When the reaction SiCl4(g) → SiCl3* + Cl* (dissociative adsorption) at two bonded surface atoms (bare Si and bare Si) on otherwise H-covered Si(110) (1.25 nm² cell) is calculated with transition-state theory on HSE06-D3(BJ)//r2SCAN+rVV10 with a ωB97M-V cluster correction (remark: r2SCAN+rVV10 missed its lab check on barriers), the base-10 logarithm of the per-site rate (s⁻¹, per free site) of barrier crossing from the gas at 1 Torr and 400 °C is 1.1, the base-10 logarithm of the per-site rate (s⁻¹, per free site) of barrier crossing from the gas at 1 Torr and 600 °C is 1.2, the base-10 logarithm of the per-site rate (s⁻¹, per free site) of barrier crossing from the gas at 1 Torr and 800 °C is 1.3, the base-10 logarithm of the per-site rate (s⁻¹, per free site) of barrier crossing from the gas at 1 Torr and 1000 °C is 1.4, the common logarithm of the rate constant in s⁻¹ for the adsorbed reactant to cross the barrier at 400 °C is 8.7 and the common logarithm of the rate constant in s⁻¹ for the adsorbed reactant to cross the barrier at 600 °C is 9.4.